HSE06 on r2SCAN+rVV10 geometries gives Mg/W co-substituted Pca2₁ HfO₂ (Mg on 6.25% of cation sites, W on 6.25% of cation sites) (zero pressure, single Hf₂₈Mg₂W₂O₆₄ SQS realization, uniform (no nucleation or domain walls) switching through the tetragonal phase) (remark: not checked against measurements; the tetragonal structure is distorted) a switching barrier of 55.6 meV per formula unit.

LDA predicts that Zn-doped polar orthorhombic ZrO₂ (Pca2₁) with Zn on 3.12% of cation sites and charge-compensating vacancies on 1.56% of O sites ((001) thin film, in-plane biaxial strain +2%, one Zr₃₁ZnO₆₃ quasirandom supercell, homogeneous ferroelectric switching along the polar/spacer layer-exchange path) (remark: not checked against measurements) has a switching barrier of 24.1 meV per formula unit, an energy of the reversed state relative to the start, with the dopants left in place of 13.8 meV per formula unit and a spontaneous polarization (half the charge switched along c) of 45.7 μC/cm².

r2SCAN+rVV10 predicts that Ce-alloyed polar Pca2₁ ZrO₂ with Ce on 6.25% of cation sites ((001) film, +3% biaxial strain, one Zr₃₀Ce₂O₆₄ SQS, lowest-barrier unconstrained switching path found, 32 f.u.) (remark: not checked against measurements; the path passes a structure below both polar states; its saddle is one of uniform reversal) has a switching barrier of 6.2 meV per formula unit.

r2SCAN+rVV10 predicts that polar orthorhombic (Pca21) HfO2 with Be on 3.12% of the cation sites and compensating vacancies on 1.56% of the O sites ((111) film at 0% biaxial strain, one quasi-random Hf31BeO63 cell, uniform polarization reversal with oxygen crossing the cation planes, through Pbcm) (remark: not checked against measurements) has a switching barrier of 175.5 meV per formula unit, an energy of the reversed state relative to the start, with the dopants left in place of 14.2 meV per formula unit, a spontaneous polarization (half the charge switched along c) of 70.2 μC/cm² and a spontaneous polarization (normal to the film) of 41.1 μC/cm².

PBEsol predicts that Ga-doped polar orthorhombic ZrO₂ (Pca2₁) with Ga on 6.25% of cation sites and charge-compensating vacancies on 1.56% of O sites ((001) thin film, in-plane biaxial strain +1%, one Zr₃₀Ga₂O₆₃ quasirandom supercell, homogeneous ferroelectric switching along the polar/spacer layer-exchange path) (remark: not checked against measurements) has a switching barrier of 19.6 meV per formula unit, an energy of the reversed state relative to the start, with the dopants left in place of 16.2 meV per formula unit and a spontaneous polarization (half the charge switched along c) of 39.7 μC/cm².

PBEsol gives S-for-anion substituted Pca21 ZrO₂, 1.56% of the anion sites (Zr₃₂O₆₃S cell, zero applied stress, homogeneous P reversal with polar → spacer and spacer → polar layer transformation) (remark: not checked against measurements; the saddle didn't fully converge) a switching barrier of 53.1 meV per formula unit.

r2SCAN+rVV10 predicts that wurtzite Al0.67Sc0.33N with Si on 2.08% of the cation sites and C on 2.08% of the anion sites (stress-free, one quasi-random Al31Sc16SiCN47 cell, uniform polarization reversal through the layered hexagonal structure) (remark: not checked against measurements) has a switching barrier of 93.8 meV per formula unit, an energy of the reversed state relative to the start, with the dopants left in place of 1.3 meV per formula unit and a spontaneous polarization (half the charge switched along c) of 109.7 μC/cm².

PBEsol gives Ca/Mo co-substituted Pca2₁ HfO₂ (Ca on 3.12% of cation sites, Mo on 3.12% of cation sites) (zero pressure, single Hf₃₀CaMoO₆₄ SQS realization, uniform (no nucleation or domain walls) switching through the tetragonal phase) (remark: not checked against measurements) a switching barrier of 57.9 meV per formula unit, an energy of the reversed state relative to the start, with the dopants left in place of -3.5 meV per formula unit and a spontaneous polarization (half the charge switched along c) of 53.7 μC/cm².

r2SCAN+rVV10 predicts that polar orthorhombic (Pca21) ZrO2 with La on 12.5% of the cation sites and Mo on 6.25% of the cation sites (stress-free, one quasi-random Zr26La4Mo2O64 cell, lowest unconstrained path found for polarization reversal in 32 formula units) (remark: not checked against measurements; the path passes a structure below both polar states; its saddle is one of uniform reversal) has a switching barrier of 2.9 meV per formula unit.

r2SCAN+rVV10 gives polar orthorhombic (Pca21) Hf0.25Zr0.75O2 with Si on 3.12% of the cation sites (stress-free, one quasi-random Zr24Hf7SiO64 cell, uniform polarization reversal with oxygen crossing the cation planes, through Pbcm) (remark: not checked against measurements) a switching barrier of 150.2 meV per formula unit, an energy of the reversed state relative to the start, with the dopants left in place of -0.4 meV per formula unit and a spontaneous polarization (half the charge switched along c) of 72.8 μC/cm².

r2SCAN+rVV10 gives polar orthorhombic (Pca21) Hf0.75Zr0.25O2 with Gd on 12.5% of the cation sites and compensating vacancies on 3.12% of the O sites (stress-free, one quasi-random Hf21Zr7Gd4O62 cell, uniform polarization reversal with the polar and spacer layers swapping roles) (remark: not checked against measurements) a switching barrier of 48.6 meV per formula unit, an energy of the reversed state relative to the start, with the dopants left in place of 45.7 meV per formula unit and a spontaneous polarization (half the charge switched along c) of 41.7 μC/cm².

HSE06 on r2SCAN+rVV10 geometries predicts that Sr-doped polar orthorhombic ZrO₂ (Pca2₁) with Sr on 6.25% of cation sites and charge-compensating vacancies on 3.12% of O sites ((001)-oriented film at -2% epitaxial strain, biaxial, one Zr₃₀Sr₂O₆₂ special quasirandom structure, uniform switching through the Pbcm phase, oxygen ions passing through the cation planes) (remark: not checked against measurements) has a switching barrier of 131.4 meV per formula unit.

LDA predicts that wurtzite AlN with Mg on 16.7% of the cation sites and Hf on 16.7% of the cation sites ((0001) film at +1% biaxial strain, one quasi-random Al32Mg8Hf8N48 cell, uniform polarization reversal through the layered hexagonal structure) (remark: not checked against measurements) has a switching barrier of 158.1 meV per formula unit, an energy of the reversed state relative to the start, with the dopants left in place of -6.8 meV per formula unit and a spontaneous polarization (half the charge switched along c) of 109.2 μC/cm².

r2SCAN+rVV10 predicts that wurtzite AlN co-doped with Mg (8.33% of cation sites) and Hf (8.33% of cation sites) (film orientation (0001), biaxial strain -1%, one Al₄₀Mg₄Hf₄N₄₈ SQS, switching path: uniform, via layered hexagonal) (remark: not checked against measurements) has a switching barrier of 397.1 meV per formula unit, an energy of the reversed state relative to the start, with the dopants left in place of 5.3 meV per formula unit and a spontaneous polarization (half the charge switched along c) of 129.8 μC/cm².

HSE06 on r2SCAN+rVV10 geometries predicts that wurtzite Al₀.₆₇Sc₀.₃₃N co-doped with Zn on 4.17% of cation sites and O on 4.17% of anion sites (stress-free, one Al₃₀Sc₁₆Zn₂N₄₆O₂ SQS, homogeneous ferroelectric reversal along the path through the layered-hexagonal nonpolar reference) (remark: not checked against measurements) has a switching barrier of 86.5 meV per formula unit.

r2SCAN+rVV10 predicts that Gd-doped polar orthorhombic HfO₂ (Pca2₁) with Gd on 6.25% of cation sites and charge-compensating vacancies on 1.56% of O sites ((001) thin film, in-plane biaxial strain +1%, one Hf₃₀Gd₂O₆₃ quasirandom supercell, homogeneous ferroelectric switching along the polar/spacer layer-exchange path) (remark: not checked against measurements) has a switching barrier of 37.6 meV per formula unit, an energy of the reversed state relative to the start, with the dopants left in place of 15.7 meV per formula unit and a spontaneous polarization (half the charge switched along c) of 45.7 μC/cm².